Simulation summary

[Boltzmann equation in r2SCAN+rVV10] MgCd3Te4 (Amm2): wave-like tunneling fraction of the lattice thermal conductivity at 300 K from the Boltzmann transport equation with r2SCAN = 1.91 %, lattice thermal conductivity anisotropy ratio κ_max/κ_min at 300 K (BTE, r2SCAN) = 1.12, lowest directional κ_L at 300 K (r2SCAN, phonon BTE) = 3.69 W/m·K, average phonon linewidth-to-frequency ratio at 300 K from the Boltzmann transport equation with r2SCAN = 1.90 %, κ_l,avg (300 K, phonon BTE, r2SCAN) = 3.92 W/m·K
[Boltzmann equation in r2SCAN+rVV10] Ge3Te4 (R-3m, #166): wave-like tunneling fraction of the lattice thermal conductivity at 300 K from the Boltzmann transport equation with r2SCAN = 8.71 %, mean phonon Γ/ω (r2SCAN+vdW, 300 K) = 2.6 %
[Boltzmann equation in r2SCAN] B2CS (I-42d, #122): wave-like tunneling fraction of the lattice thermal conductivity at 300 K from the Boltzmann transport equation with r2SCAN = 0.30 %, lattice thermal conductivity anisotropy ratio κ_max/κ_min at 300 K (BTE, r2SCAN) = 1.12, lowest directional κ_L at 300 K (r2SCAN, phonon BTE) = 131.54 W/m·K, average phonon linewidth-to-frequency ratio at 300 K from the Boltzmann transport equation with r2SCAN = 0.15 %, κ_l,avg (300 K, phonon BTE, r2SCAN) = 136.67 W/m·K
[Boltzmann equation in r2SCAN] B-type Sc2O3: wave-like tunneling fraction of the lattice thermal conductivity at 300 K from the Boltzmann transport equation with r2SCAN = 13.76 %, lattice thermal conductivity anisotropy ratio κ_max/κ_min at 300 K (BTE, r2SCAN) = 1.53, smallest principal value of the lattice thermal conductivity tensor at 300 K calculated with the r²SCAN functional = 5.10 W/m·K, average phonon linewidth-to-frequency ratio at 300 K from the Boltzmann transport equation with r2SCAN = 3.03 %, κ_l,avg (300 K, phonon BTE, r2SCAN) = 6.05 W/m·K [experiment: Sc2O3 (cubic, Ia-3): thermal conductivity 18 W/(m K)]